1. amorphous InGaZnO4 with an amorphous Al2O3 overlayer, O atom (bonded to 2 Ga at 1.88 to 1.89 Å and 1 Zn at 1.94 Å; 3.2 Å from the defect's centre; 1.1 Å into the amorphous InGaZnO4 from the interface) at an O vacancy with added S (charge 0; 0.3 Å into the amorphous Al2O3 from the interface) in a stack: HSE06 (remark: one small model of the interface; includes a wider rearrangement of the stack) intrinsic-atomic-orbital (IAO) charge of O (ground state) -0.94 e
2. reaction Ni(Me-amd)2(g) + 4 (CH3)2NNH2(g) → Ni(s) + 2 C2H2(g) + 12 HCN(g) + 17 H2(g), Me-amd: N,N'-dimethylacetamidinate: ωB97M-V with measured sublimation enthalpies (remark: this method missed its lab check) reaction enthalpy at 298 K 18.01 eV
3. H-covered Ge(111) with one adatom bound to each topmost Ge, etch step (*Ge)3GeH + Br2(g) → (*Ge)3GeBr + HBr(g) (Br2 replacing H), cell area 1.25 nm²: r2SCAN+rVV10 (remark: not checked against measurements) reaction energy (from the separated reactants to the separated products) -2.00 eV
4. Nb, diffusion of the Ta_Nb-V_Nb complex, path: the lowest for long-range travel: RPBE (remark: an unconfirmed saddle) migration barrier 0.59 eV
5. ZrSiO4 [#141], complex formed by interstitial H and interstitial H (H_i–H_i), charge +1, spin 1/2, about C1 symmetry, nucleus: H with 1 O at 0.99 Å, part of the defect, 2.91 Å from the atom with the most spin: PBEsol on HSE06 geometries (remark: this charge is never the stable one) isotropic ¹H hyperfine coupling a 4.11 MHz, axial ¹H hyperfine coupling b (A∥ = a + 2b) 1.67 MHz, net spin on the atom (in its Voronoi cell) 0.004 electrons
6. cation-codoped polar orthorhombic Hf0.5Zr0.5O2 containing Mg (6.25% of cation sites) and Nb (12.5% of cation sites), no applied stress, one quasirandom Hf13Zr13Nb4Mg2O64 supercell, single-domain homogeneous reversal by way of the T phase (P4_2/nmc): r2SCAN+rVV10 (remark: not checked against measurements; the tetragonal structure is distorted) switching barrier 49.7 meV per formula unit, energy of the reversed state relative to the start, with the dopants left in place -9.1 meV per formula unit, spontaneous polarization (half the charge switched along c) 52.9 μC/cm²
7. amorphous 1:3:2 indium-gallium-zinc oxide, Zn atom (bonded to 4 O; 3.99 Å from the defect) at an O vacancy (charge 0; the missing O was bonded to 1 In, 1 Ga and 2 Zn; nearest metals In at 1.5 Å, Zn at 1.8 Å, Ga at 2.0 Å, Zn at 2.5 Å and Ga at 3.6 Å): HSE06 on r2SCAN geometries (remark: such values missed their lab check; a learned potential made the glass) quadrupole coupling C_Q of ⁶⁷Zn 26.5 MHz
8. the gas-phase abstraction Sc(Me-amd)Cp2 + H → Sc(CH3NC(CH3)NCH2)Cp2 + H2, Me-amd: N,N'-dimethylacetamidinate: ωB97M-V//ωB97X-D3(BJ) (remark: this method missed its lab check on activation energies) activation enthalpy at 298 K (from separated reactants, doublet path) 8.1 kJ/mol
9. ferroelectric orthorhombic HfO2, complex formed by Hf-site Sc and Hf-site Si (ScHf–SiHf), charge 0, spin 1/2, about C1 symmetry, nucleus: Hf with 7 O at 2.01 to 2.65 Å, 2.65 Å from the atom with the most spin, mean of 2 alike: HSE06 (remark: a lower, rearranged state exists; the electron may be partly the host's own; the isotropic part lacks core polarization) isotropic ¹⁷⁷Hf hyperfine coupling a -5.80 MHz, axial ¹⁷⁷Hf hyperfine coupling b (A∥ = a + 2b) 0.16 MHz
10. gas-phase ion-pair formation e⁻ + Te(NH2)(NHtBu) → Te(NH2)⁻ + NHtBu⁺ (rearranged) + e⁻: CCSD(T)//ωB97X-D3(BJ) (remark: not checked against measurements) thermochemical threshold energy at 0 K 5.63 eV
11. polar orthorhombic (Pca21) Hf0.25Zr0.75O2 with Mg on 3.12% of the cation sites and compensating vacancies on 1.56% of the O sites, stress-free, one quasi-random Zr24Hf7MgO63 cell: HSE06 (remark: not checked against measurements) Hill bulk modulus 202 GPa, Hill shear modulus 104 GPa
12. CH3CH2O on Cp-precovered Mo(110) (2.3 Cp/nm²), supercell area of 1.75 nm²: rev-vdW-DF2 (remark: this method missed its lab check on clean surfaces) formation energy (against CH4(g), H2O(g) and H2(g)) 0.00 eV
13. 4H-SiC [#186], complex formed by Si-site Ti and interstitial F (Ti_Si–F_i), 4H polytype, charge +1, nearly C3v symmetry, atom: the defect's F, with 1 C and 1 Ti as neighbours: r2SCAN on-site force constant (stiffest axis, with all other atoms held) 47.2 eV/Å², on-site force constant (middle axis, with all other atoms held) 1.65 eV/Å², on-site force constant (softest axis, with all other atoms held) 1.40 eV/Å²
14. orthorhombic antipolar Hf0.5Zr0.5O2 (space group No. 61, Pbca) containing strontium on 6.25% of its cation sites and charge-balancing oxygen vacancies on 3.12% of its O sites, coherent with the (001) plane of the polar phase at 0% biaxial strain, in its own most stable orientation, one SQS supercell (Hf15Zr15Sr2O62): r2SCAN+rVV10 volume per cation site 33.95 Å³, mean in-plane stress (positive if tensile) 1.5 GPa
15. amorphous In-Zn oxide (In:Zn = 1:2), Zn atom (with a share of the trapped electrons; neighbours O at 1.99, 2.03 and 2.13 Å; nearest metal Zn at 2.67 Å; 1.44 Å from the defect) at an O vacancy (charge 0; the missing O was bonded to 4 Zn; nearest metals Zn at 1.4 Å, Zn at 1.6 Å, Zn at 1.7 Å, Zn at 2.3 Å and Zn at 3.1 Å): r2SCAN (remark: a learned potential made the glass) gain of s electrons in the atom's sphere (relative to the same atom without the defect) 0.05
16. coordination of the CH2N5⁻ anion to [Pt(CH3N5)(OH)(H2O)2]⁺ in water to yield neutral [Pt(CH2N5)2(H2O)2] and release one H2O, ligand, in any protonation state: 5-aminotetrazolate: ωB97M-V/SMD//B3LYP-D4 with 12 explicit outer waters (remark: this method missed its lab check; the method's mean absolute error on like measurements is 2.5 log units) log10 of the binding constant at 25 °C 12.4, standard Gibbs energy of reaction at 25 °C -70.8 kJ/mol
17. rocksalt MgO with 2 Mg replaced by Be in a supercell of 16 formula units, one quasirandom cell, (111) film pseudomorphic on VN, P1 space group, pseudocubic axes ordered a ≤ b ≤ c: r2SCAN+rVV10 (remark: this method missed its lab check; r2SCAN+rVV10 missed a lab check of how strain shifts anatase's soft mode) soft-mode frequency along a 486 cm-1, soft-mode share of the ionic permittivity along b 0.10
18. Ir [#225], foreign Si atom on the (111) crystal face, Si adsorbed at a terrace fcc site, one atom every 8.1 Å along the step direction, unreconstructed stepped (332) surface with 12.5 Å wide terraces separated by close-packed, {111}-microfaceted B steps: PBEsol height above the unrelaxed terrace 1.77 Å, shortest Si-Ir distance 2.37 Å
19. surface decomposition of AlCl2I* to AlCl2* + I* on the Al termination of Ni2Al3(10-11): rev-vdW-DF2 (remark: this method missed its lab check) activation barrier from the adsorbed reactant 0.27 eV, energy of the transition state relative to the gas-phase reactant -2.44 eV
20. aqueous-phase Si–O bond scission by H3PO4 + H3O⁺ in the SiO2 model cluster SiF3-OSiH3, 1 M pre-complexed etchant, +3 explicit H2O, associative route: ωB97M-V/SMD//B3LYP-D4 (remark: this method missed its lab check; no saddle was found, so a constrained structure stands in for it) electronic energy of the third transition state relative to the separated reactants (Si-O breaks) -3.7 kJ/mol
21. breakdown of Hf(NH3)Cl4 already adsorbed on Hf/N-terminated HfN(100) into HfCl4* and NH3*: rev-vdW-DF2 (remark: this method puts whole depositions too far uphill) reaction energy (each species adsorbed separately) 0.10 eV
22. gaseous GeH2Cl, name: chlorogermyl radical: binary-encounter-Bethe (BEB) theory on G0W0 levels//ωB97X-D3(BJ) (remark: this method missed its lab check) peak total electron-impact ionization cross section 8.09 Å²
23. Al8SbAs7 [#216], interstitial O (O_i), chemically ordered alloy: HSE06 (remark: a lower state may be missing; may be too deep; a charge may not be stable; a less sure level; this method missed its lab check) transition level above valence band (+1/0) 0.18 eV, transition level below conduction band (+1/0) 1.48 eV
24. gaseous Zr(SiH3)Cl3, name: trichloro(silyl)zirconium: binary-encounter-Bethe (BEB) theory on G0W0 levels//ωB97X-D3(BJ) (remark: not checked against measurements) total electron-impact ionization cross section at 10 eV 0.0527 Å², total electron-impact ionization cross section at 12 eV 0.430 Å², total electron-impact ionization cross section at 15 eV 3.09 Å², total electron-impact ionization cross section at 20 eV 8.10 Å², total electron-impact ionization cross section at 30 eV 14.3 Å², total electron-impact ionization cross section at 50 eV 18.6 Å²
25. HfSi2 [#63], unsupported nanowire of diameter 0.92 nm with its axis along [100], made, wire stoichiometry Hf5Si10, 15 atoms in the 1D unit cell: r2SCAN (remark: partly reconstructed from the ideal cut; magnetic here, unlike the bulk, perhaps spuriously; its moments gain little, and may vanish with more k-points) largest atomic magnetic moment 0.16 μB, lowest atomic magnetic moment (negative if opposed to the largest) -0.01 μB, net sum of the atomic magnetic moments (per 15-atom cell) 0.48 μB
26. wurtzite GaN [P63mc], Fe on Ga's site next to interstitial H, net spin 5 μB at charge +1 and 4 μB at charge 0, in a metastable form at charge 0: HSE06 (remark: a lower electronic state was found; from an extrapolated curve; such barriers missed their lab check, and real ones can be far lower) classical capture barrier from the configuration-coordinate curves (electron capture at charge +1) 0.16 eV
27. the reaction SiH3N(C(CH3)(NCH(CH3)2))(CH(CH3)2)* → SiH2N(C(CH3)(NCH(CH3)2))(CH(CH3)2)* + H* on Cu(111): rev-vdW-DF2 (remark: not checked against measurements; a lower, chelated state may have been missed) reaction energy (each species adsorbed separately) -0.54 eV
28. polar o-phase (Pca21) ZrO2 (111) film with 10 layers of metal ions and vacuum on both sides, 4 adsorbed H2O per face in a 46 Å² cell, negative face given 1 H⁺ taken from the positive face, polar direction c: LDA on r2SCAN+rVV10 geometries (remark: not checked against measurements; the bare film is only metastable) energy change from the bare film (per cell, taking up H2O, negative if favorable) -13.857 eV
29. H* on Al/Sc-terminated Al3Sc(111) bearing 10.3 H* per nm², supercell area of 2.03 nm²: r2SCAN+rVV10//rev-vdW-DF2 (remark: the same calculation in rev-vdW-DF2 missed its lab check on clean surfaces) formation energy (against H2(g)) -0.08 eV
30. amorphous 5:1:6 indium-gallium-zinc oxide, Zn atom (bonded to 4 O; 2.70 Å from the defect) at an O vacancy holding two H (charge 0; as two H on metals; the missing O was bonded to 1 In and 2 Zn; nearest metals Zn at 1.9 Å, In at 2.1 Å, Zn at 2.1 Å, Zn at 2.8 Å and Zn at 3.0 Å): r2SCAN (remark: such values missed their lab check; a learned potential made the glass; includes a lasting rearrangement of the glass) quadrupole coupling C_Q of ⁶⁷Zn 33.0 MHz, field-gradient asymmetry η 0.40
31. α-cristobalite SiO2(101) with 4.9 single silanols per nm², reaction O-AlMe(OiPr)* + NH3 → O-AlMe(NH2)* + iPrOH (co-reactant's ligand exchange; following O-H* + AlMe2(OiPr) → O-AlMe(OiPr)* + CH4; the grafted Al is bonded to one O and one OH of the surface), 1.63 nm² cell: RPBE//r2SCAN+rVV10 (remark: not checked against measurements; includes a rearrangement of the surface) adsorption energy before reaction (negative if bound) -0.63 eV
32. reaction SiH2I2* → SiH2I* + I* on Si-terminated CoSi2(111) precovered with 0.7 iPr-dad per nm², 1.49 nm² cell, iPr-dad: 1,4-diisopropyl-1,4-diazabutadiene: RPBE//rev-vdW-DF2 (remark: DFT didn't follow the whole path; the reactant is unbound in this method, so this means little) activation barrier from the adsorbed reactant 0.81 eV